[r2SCAN+rVV10] hydrogenated amorphous silicon carbide (SiC:H) with 42% H (modelled as Si40C44H60), reaction Si-C + H2S → Si-SH + H-C of one molecule with one Si-C bond, at one 1.86 Å bond picked as typical, with the attacked Si bonded to 1 H and 3 C, and the leaving C to 4 Si at angles of 95°, 104° and 109° to the bond, at the transition state (remark: the glass is a bond-switching model): partial-Hessian imaginary frequency (remaining host atoms fixed) = 1026 1/cm, interatomic distance from the attacked Si center to the leaving-group C = 2.28 Å, Si–S distance (attacked atom to the molecule's S) = 2.36 Å, d(S_molecule–H_transferred) = 1.56 Å, C···H distance (leaving atom to transferred atom) = 1.62 Å